Simulation summary

According to r²SCAN, an O atom (bonded to 2 In, 1 Ga and 1 Zn; 3.44 Å from the defect) at interstitial H (charge +1; as a hydroxyl; nearest metals Zn at 2.4 Å, Ga at 2.5 Å, In at 2.8 Å, In at 2.9 Å and Zn at 2.9 Å) in non-crystalline InGaZnO<sub>4</sub> (remark: such values missed their lab check; a learned potential made the glass; includes a lasting rearrangement of the glass) has a quadrupole coupling C_Q of ¹⁷O of 1.76 MHz and a field-gradient asymmetry η of 0.85.